DFT results

When the reaction O-H* + HfCpCl3 → O-Hf(C5H5)Cl2* + HCl (HfCpCl3 = trichloro(cyclopentadienyl)hafnium) on a-SiO$_2$ slab with 4.1 surface OH per nm² (lateral cell area 1.45 nm², under 10 Pa of gas) is calculated with transition-state theory on HSE06-D3(BJ)//r2SCAN+rVV10 (remark: not checked against measurements; one patch of a glass that a learned potential made; the slab has a lower form), the k$_B$ T² d ln k$_{des}$/dT for the gaseous product at 250 °C is 0.28 eV and the log10[k$_{des}$(product) (s⁻¹)] at 250 °C is 11.7.
We ran transition-state theory on optB88-vdW//r2SCAN+rVV10 on the reaction O-H* + Ru(EtCp)(NC4H4) → O-Ru(EtCp)* + pyrrole (Ru(EtCp)(NC4H4) = (ethylcyclopentadienyl)(pyrrolyl)ruthenium) on amorphous HfO2 with 6.7 OH per nm² (1.19 nm² cell, gas at 10 Pa) (remark: not checked against measurements; one patch of a glass that a learned potential made) and found that its k$_B$ T² d ln k$_{des}$/dT for the gaseous product at 250 °C is 0.64 eV and its log10[k$_{des}$(product) (s⁻¹)] at 250 °C is 11.2.
We ran transition-state theory on optB88-vdW//r2SCAN+rVV10 on the reaction C3H9OSi* + H2O → C3H10OSi + OH* at a full inhibitor layer of (dimethylamino)trimethylsilane (bound by SiMe3(NMe2) + H* → SiC3H9* + C2H7N; 2.7 per nm²) on a-Al$_2$O$_3$ slab with 7.2 surface OH per nm² (lateral cell area 1.11 nm², under 10 Pa of gas) (remark: r2SCAN+rVV10 missed its lab check on layers' densities and losses; one patch of a glass that a learned potential made; other bonds change too; the slab has a lower form) and found that its k$_B$ T² d ln k$_{des}$/dT for the gaseous product at 250 °C is 0.88 eV and its log10[k$_{des}$(product) (s⁻¹)] at 250 °C is 9.8.
We ran transition-state theory on optB88-vdW//r2SCAN+rVV10 on the reaction N-H* + HfCl4 → N-HfCl3* + HCl at a full inhibitor layer of methanesulfonic acid (bound by MeSO3H + NH2* → CH3SO3* + NH3; 3.4 per nm²), less one molecule per cell, on NH$_2$/NH-terminated amorphous Si$_3$N$_4$ (4.3 NH$_2$/nm², 4.3 NH/nm²) (lateral cell area 1.16 nm², under 10 Pa of gas) (remark: not checked against measurements; its edge-sharing tetrahedra may be unusually reactive; one patch of a glass that a learned potential made; the slab has a lower form; with estimated vibrations) and found that its k$_B$ T² d ln k$_{des}$/dT for the gaseous product at 250 °C is 0.42 eV and its log10[k$_{des}$(product) (s⁻¹)] at 250 °C is 11.7.